Calculated properties

Compound & Space group & Case & Functional & Remark & Formation energy [eV per atom] \\
\hline
InGa$_{2}$P$_{3}$ & Cm, No. 8 & - & LDA & doubtful: it includes the strain energy of another functional's geometry & -0.32 \\
K2ZrO3 & Pnma & - & MACE-MPA-0+D3(BJ) (machine-learned potential) & - & -2.65 \\
Fe$_{2}$STe & P2$_{1}$/m, No. 11 & 2D sheet, 1-layer slab & LDA & doubtful: it includes the strain energy of another functional's geometry & -0.31 \\
Re3MoS3Se2Te3 & Cm & - & SevenNet-l3i5 (machine-learned potential) & doubtful: it includes the strain energy of another functional's geometry & -0.27 \\
SrCaSbI & P4/mmm & - & r2SCAN+D3(BJ) & - & -1.54 \\
NbTaV2Se8 & P-1 & - & r2SCAN & - & -0.80 \\
TiMoN$_{2}$ & P$\bar{6}$m2, No. 187 & - & PBE & - & -1.03 \\
TiNbGe$_{2}$ & Cmmm, No. 65 & - & PET-OMat-S (machine-learned potential) & - & -0.33 \\